First-principles data

KCsH₂F₄ (space group I422) by PBE+D3(BJ) → ΔE_mix vs. I4/mcm CsHF₂ and I4/mcm KHF₂ 28.30 meV per atom